DFT results

hydroxylated α-quartz SiO$_{2}$(0001) with 9.7 geminal silanols per nm², etch step (*O)2SiF(OH) + HF(g) + H2O(g) → (*O)SiF2(OH) + *OH + H2O(g) (HF breaking the Si-O back bond, with H2O as the proton's relay), 1.44 nm² cell
functional: r2SCAN+rVV10
length of the new Si-F bond in the product: 1.59 Å
length of the new O-H bond in the product: 0.97 Å